According to mBEEF, a (100) film of TaSiP (thickness t ≈ 8 Å (ordered-cell indices)) has an electronic DOS in a window of about ±0.2 eV centered on the Fermi energy of 0.381 states/eV per atom.

At the r²SCAN level, a (110) film of InCu₂Gd (approximately 9 Å thick, with Ti on the outermost Gd sites) shows an electronic DOS in a window of about ±0.2 eV centered on the Fermi energy of 0.414 states/eV per atom, a spin polarization near E_F of -24.94 % and a largest single-site spin moment (m_max) of 7.103 Bohr magnetons.

According to r2SCAN+D3(BJ), In₇GeN₆As₂ (P1) (near configuration) (remark: doubtful) has a binding energy E_b of the defect pair (negative for attraction) of -0.180 eV.

According to HSE, anticotunnite lithium sulphide has a calculated E_gap of 4.9 eV.

According to PET-OMat-S (machine-learned potential), the neutral point defect Cu_Ti (8-fold site) in CuCo₄Ti₃ (R3̄m) (32 atoms per supercell, pure elements as reference) has an E_form of 1.2 eV.

At the GGA-PBEsol level, Cu₂GeTeSe₂ (Cmc2₁) shows a formation energy per atom of -0.2 eV per atom.

At the PBEsol+DMFT level, ReMo₃S₄Se₄ (Pmm2) shows a long-time d-shell moment in the paramagnet (maximum over sites) of 0.117 Bohr magnetons and a maximum short-time (τ = 0) d-shell moment of 1.743 Bohr magnetons.

At the OFR2 level, SnPt₄Sc₅ (P4/mmm) shows an electronic DOS in a window of about ±0.4 eV centered on the Fermi energy of 0.638 states/eV per atom.

According to r2SCAN+rVV10, a sheet of Sb3Se4 (R-3m) (1 layer) has an electronic DOS in a window of about ±0.2 eV centered on the Fermi energy of 0.379 states/eV per atom.

At the BLYP level, PdRb₂H₄ (P4₂/mnm) shows a compression modulus of 11 GPa.

At the DFT-LDA level, strontium yttrium oxide (SrY₂O₄) (Cmcm) shows a conduction-band effective mass of 0.69 m_e.

According to HSE12s, the (0 0 1) surface of Bi₂In₂Au₃ (C2/m) (film 5.7 angstroms in thickness) (remark: doubtful: it includes the strain energy of another functional's geometry) has an E_surf of 0.2 J m-2.

At the vdW-DF-cx level, Ba2CaCr2O6 (I4/mmm) shows a calculated E_LUMO − E_HOMO of 0.000 eV.

At the BLYP level, SrYAgSSe2 (Cmcm) shows a formation energy per atom of -1.7 eV per atom.

According to GGA-PBEsol, the point defect Sb_P (next to 4 In) in GaIn₅P₄As₂ (P4̄m2) (1 in every 8 substituted) has a calculated E_LUMO − E_HOMO of 0.098 eV.

According to r2SCAN+rVV10, the point defect Nb_W in a sheet of WAg₂Se₄ (1 in every 4 substituted) has a WF of 5.7 eV.

According to r²SCAN, the (110) surface of La3Ni3Ge2 (Cmcm) (7.8 Å film) has an electronic DOS in a window of about ±0.2 eV centered on the Fermi energy of 0.665 states/eV per atom.

At the HSE level, a neutral O interstitial in SrTeO4 (I41/a) (24-atom cell, from the pure elements) (remark: doubtful: it includes the strain energy of another functional's geometry) shows an E_form of 1.9 eV.

According to rev-vdW-DF2, the (1 0 0) surface of InMgCa (P4/nmm) (film 4.4 angstroms in thickness) has a WF of 3.3 eV.

At the r2SCAN+rVV10 level, the point defect Ir_Ru (6-fold site) in Ru₇Sc₄Ge₆ (Im3̄m) (1 in every 14 substituted) shows an electronic DOS in a window of about ±0.4 eV centered on the Fermi energy of 0.669 states/eV per atom.

According to MACE-MPA-0 (machine-learned potential), the neutral point defect Mo_Al (4-fold site) in Al₆Cu₂Mo (P3̄m1) (36 atoms per supercell, pure elements as reference) has an E_form of 1.0 eV.

According to PET-OMAD-S (machine-learned potential), the neutral point defect Mg_Ca in RhMg₄Ca (Pmma) (24 atoms per supercell, pure elements as reference) has an E_form of 0.7 eV.

According to r2SCAN-L, the point defect W_Nb in Cr3Si-type RhNb₃ (1 in every 24 substituted) (remark: doubtful: it includes the strain energy of another functional's geometry) has a substitution energy E_sub of 0.6 eV.

At the r²SCAN level, Co2RhPd12 (C2/m) shows a calculated E_gap of 0.0 eV.

According to r²SCAN, the point defect In_Mo in molybdenum phosphide (MoP) (P3m1) (1 in every 18 substituted) has a lattice parameter along the a axis of 3.266 Å, a lattice parameter c of 3.188 Å, a mean dopant–neighbour distance over the 6 closest atoms of 2.601 Å and a ΔV/V (per-atom volumes) of 2.088 %.

According to HSE, the (1 1 0) surface of Bi₂In₃Sr₂ (C2/m) (film 14.2 angstroms in thickness) has an electronic DOS in a window of about ±0.2 eV centered on the Fermi energy of 0.266 states/eV per atom.

At the GGA-PBEsol level, a sheet of CdVI₄ shows an IP of 4.6 eV.

According to rev-vdW-DF2, PtCoSe₄ (C2/m) has an electronic DOS in a window of about ±0.2 eV centered on the Fermi energy of 0.348 states/eV per atom.

At the OFR2 level, Cu₂Sb₃ (R3̄c) shows an electronic DOS in a window of about ±0.2 eV centered on the Fermi energy of 0.365 states/eV per atom.

At the HSE06+D3(BJ) level, U₂SO₃Cl₄ (R3m) (remark: doubtful: the cell and its end members may not have kept one structure) shows an energy relative to the composition-weighted average of UO₂Cl₂ and US₂Cl₂ in their R3̄m forms of 10.57 meV atom⁻¹.

According to EV93, the point defect Sb_Se in ordered Cd₀.₅Zn₀.₅Se (I4̄2d) (1 in every 16 substituted) (remark: doubtful) has a net spin magnetization integrated over the cell of 0.339 Bohr magnetons and a largest single-site spin moment (m_max) of 0.084 Bohr magnetons.

At the r²SCAN level, the (1 1 0) surface of AgAuZr₂ (P4mm) (film 7.4 angstroms in thickness) shows a ⟨d_NN⟩ of 2.825 Å, a z_max − z_min of the slab's atomic positions of 5.089 Å and a smallest interatomic separation of 2.760 Å.